According to LC-ωPBE-D3(BJ)/SMD//B3LYP-D4, low-k OSG hydrolysis in water with H2SO4 assisting (cluster Si(OSiH3)2(CH3)-OSiH3, Si-O bond broken) (extra explicit H2O: 3, etchant: 1 mol/L, preassociated, mechanism: associative) (remark: this method missed its lab check; in ωB97M-V/SMD it lies below a neighboring minimum, so is no barrier from that side) has a ΔG(separated reactants → TS1) for Si-O formation with 2 H transfers at 25 °C of 76.6 kJ mol⁻¹.
At the ωB97M-V/C-PCM//B3LYP-D4 level, the aqueous-phase oxidation of GeH(SiH3)(OH)-SiH3 (a cluster representing SiGe) at the Ge-Si bond by the HO2⁻ ion (extra explicit H2O: 3, etchant: 1 mol/L, reaction type: multistep oxidation) (remark: this method missed its lab check; the vibrations don't confirm a saddle) shows a free energy of the Si–O bond-forming transition state TS1 relative to the isolated reactants at 25 °C of 24.4 kJ mol⁻¹.
At the ωB97M-V/SMD//B3LYP-D4 level, the aqueous oxidation of the Si-H bond of Si(OSiH3)2(SiH3)-H (a cluster model of silicon's native oxide) by HO2⁻ (3 further explicit waters, etchant at 1 mol/L, multistep oxidation) (remark: this method missed its lab check; no saddle was found, so a constrained structure stands in for it; in ωB97M-V/SMD it lies below a neighboring minimum, so is no barrier from that side) shows a free energy of the Si–O bond-forming transition state TS1 relative to the isolated reactants at 25 °C of 19.9 kJ mol⁻¹.
According to LC-ωPBE-D3(BJ)/SMD//B3LYP-D4, the aqueous-phase oxidation of GeH(OH)2-SiH3 (a model cluster for SiGe) with H2O2 at the Ge-Si bond (extra explicit H2O: 3, etchant: 1 mol/L, reaction type: multistep oxidation) (remark: this method missed its lab check; in ωB97M-V/SMD it lies below a neighboring minimum, so is no barrier from that side) has a ΔG(separated reactants → TS1) for Si-O formation with 2 H transfers at 25 °C of 81.9 kJ mol⁻¹.
According to ωB97M-V/SMD//B3LYP-D4, the aqueous cleavage of the As-O bond of As(OH)2-OAs(OH)2 (a cluster model of the native oxide of a III-V compound of As) by F⁻ (3 extra explicit H2O, [etchant] = 1 M, associative pathway) (remark: this method missed its lab check; the vibrations don't confirm a saddle) has a free energy of the As–F bond-forming transition state TS1 relative to the isolated reactants at 25 °C of 55.0 kJ mol⁻¹.
At the LC-ωPBE-D3(BJ)/SMD//B3LYP-D4 level, aqueous Si-O scission with F⁻ as the etching species (SiF3-OSiF3 cluster for SiO2) (3 extra explicit H2O, [etchant] = 1 M, associative pathway) (remark: this method missed its lab check; no saddle was found, so a constrained structure stands in for it) shows a free energy of the Si–F bond-forming transition state TS1 relative to the isolated reactants at 25 °C of 35.1 kJ mol⁻¹.
At the ωB97M-V/C-PCM//B3LYP-D4 level, the aqueous cleavage of the Si-H bond of Si(SiH3)(PH2)(OH)-H (a cluster model of silicon with phosphorus) by HF (3 extra explicit H2O, [etchant] = 1 M, associative pathway) (remark: this method missed its lab check; in ωB97M-V/SMD it lies below a neighboring minimum, so is no barrier from that side) shows a ΔG(separated reactants → TS1) for Si-F formation with 2 H transfers at 25 °C of 65.6 kJ mol⁻¹.
According to DLPNO-CCSD(T)/CBS//B3LYP-D4 plus ωB97M-V/SMD solvation, silicon–oxygen bond hydrolysis by H2O(l) in hydrogen silsesquioxane modeled as the SiH(OH)2–OSiH3 cluster (3 additional explicit water molecules, pure water, associative mechanism) (remark: this method missed its lab check; in ωB97M-V/SMD it lies below a neighboring minimum, so is no barrier from that side) has a ΔG(separated reactants → TS1) for Si-O formation with 2 H transfers at 25 °C of 93.9 kJ mol⁻¹ and a Gibbs free energy of TS2 (Si–O bond cleavage with H transfer) relative to the separated reactants at 25 °C of 83.8 kJ mol⁻¹.
At the r2SCAN-D4/SMD//B3LYP-D4 level, the aqueous cleavage of the Ge-Si bond of Ge(SiH3)(OH)2-SiH3 (a cluster model of SiGe) by NH3 (3 further explicit waters, etchant at 1 mol/L, direct path with no adduct) (remark: this method missed its lab check; no saddle was found, so a constrained structure stands in for it) shows a free energy ΔG at 25 °C of the first activated complex, in which Ge-N forms as Ge-Si breaks, taking the separated reactants as zero of 137.0 kJ mol⁻¹.
At the LC-ωPBE-D3(BJ)/SMD//B3LYP-D4 level, the aqueous cleavage of the Ge-Ge bond of GeH2(GeH3)-GeH3 (a cluster model of germanium) by HO2⁻ (keeping its O-O bond) (1 M etchant, +3 explicit H2O, direct reaction, no adduct formed) (remark: this method missed its lab check; no saddle was found, so a constrained structure stands in for it; a structure keeps a stray imaginary mode) shows a G(TS1) − G(separated reactants) for Ge-O formation and Ge-Ge cleavage at 25 °C of 114.1 kJ mol⁻¹.
According to ωB97M-V/SMD//B3LYP-D4, the cleavage of the Si–O bond by H3PO4 in water for the Si(OSiH3)(OH)F-OSiH3 cluster model of SiO2 (3 extra explicit H2O, [etchant] = 1 M, associative pathway) (remark: this method missed its lab check; in ωB97M-V/SMD it lies below a neighboring minimum, so is no barrier from that side) has a free energy of the Si–O bond-forming transition state TS1 relative to the isolated reactants at 25 °C of 32.4 kJ mol⁻¹.
According to LC-ωPBE-D3(BJ)/SMD//B3LYP-D4, the oxidation of the Si-Si linkage in SiH2(OH)-SiH2F (a molecular model of silicon) in aqueous media with H2O2 as the oxidant (extra explicit H2O: 3, etchant: 1 mol/L, reaction type: multistep oxidation) (remark: this method missed its lab check; in ωB97M-V/SMD it lies below a neighboring minimum, so is no barrier from that side) has a ΔG_TS1 referenced to the separate reactants (Si–O bond making and H transfer, T = 25 °C) of 29.2 kJ mol⁻¹.